NaY2TiO5Cl [No. 129] by r2SCAN+rVV10 → calculated energy band gap 2.49 eV
CaB2C2 [I4/mcm] by r²SCAN → mean atomic volume 10.6 Å³/atom
BaAlON [Cmce] by HSE → calculated energy band gap 3.11 eV
CuAsO2 [Pbcm] by r2SCAN+rVV10 → total magnetic moment per atom 0.00 μ_B/atom
BiInS [C2/m] by the study of doping limits (r2SCAN+rVV10, against HSE06's band edges) → n-type doping limit below the CBM -0.34 eV, EF − EV at the p-type doping limit -0.17 eV
Fe8Co16Sn7B [No. 225] by GGA-PBEsol → formation energy from the elements 0.01 eV per atom
Th2C3 [No. 220] by r²SCAN → modulus of rigidity 87 GPa, modulus of elasticity 219 GPa
FeCoSi2 [No. 4] by r²SCAN → maximum local moment m_max 0.76 Bohr magnetons, Js 0.29 T, Fermi-level spin polarization magnitude 29 %, FM stabilisation energy against the most favourable competing order 18 meV per magnetic atom